Simulation summary

Within ωB97X-D3(BJ), the gas-phase reaction NiCl2 + CH3CH2OH → Ni(CH3CH2O)Cl + HCl is found to have a newly formed Ni–O bond distance in product 1 of 1.70 angstrom, a Ni-O Mayer BO (bond formed, product 1) of 1.09, a Hirshfeld partial charge on the Ni atom of the first product of 0.40 e, a new H–Cl bond length in the second product of 1.28 angstrom and a Mayer bond order of the second product's new hydrogen–chlorine bond of 0.99.